crystal & theory & remark & ΔE_rxn (electronic) [eV] & reaction free energy ΔG(T = 200 °C, pi = 1 bar for each gas) [eV] & reaction free energy ΔG(T = 300 °C, pi = 1 bar for each gas) [eV] & reaction free energy ΔG(T = 400 °C, pi = 1 bar for each gas) [eV] \\
\hline
reaction MoCp(CO)2(NO)(g) + 5 H2O2(g) → Mo(s) + 6 CO2(g) + CO(g) + 15/2 H2(g) + 1/2 N2(g) & r2SCAN+rVV10//rev-vdW-DF2 & this method missed its lab check, putting depositions too far uphill & -13.58 & -20.17 & -21.23 & -22.30 \\